Calculated properties

## MgPdAuZn5 (C2/m, No. 12)
BEEF-vdW results
remark: doubtful: it includes the strain energy of another functional's geometry
energy of mixing from MgPd2Zn5 and MgAu2Zn5 in the Immm structure: 6.754 meV/atom